{"compound": "hexagonal BeO (11-20) with a hexagonal TaSi2 (10-10) overlayer", "method": "r2SCAN+rVV10 with HSE06 band edges", "remark": "this method failed a lab check: a barrier's change between two metals on one substrate", "n-type Schottky barrier [eV]": 4.64, "p-type Schottky barrier [eV]": 4.95}
{"compound": "crystalline WYN2 gate electrode on Al2O3", "method": "r2SCAN", "remark": "a learned potential made the glass", "work function of the metal surface exposed by separating the interface [eV]": 2.929, "unrelaxed work of separation [J/m^2]": 2.147}
{"compound": "cubic NdPt2 (111)/monoclinic La2SiO5 (010) junction", "method": "r2SCAN+rVV10", "closest atomic contact across the interface [angstrom]": 2.31, "interface dipole (ID) [eV]": 1.21}
{"compound": "Au (111) in contact with LiNbO3 (11−20)", "method": "r2SCAN+rVV10", "film–substrate separation [angstrom]": 2.31}